Calculated properties

According to SCAN, hcp Dy (remark: 4f moments left out) has a spin moment of Dy of 0.11 μB. Experiment gives it an ordered moment of 9.5 μB (hexagonal, for Dy, neutron diffraction).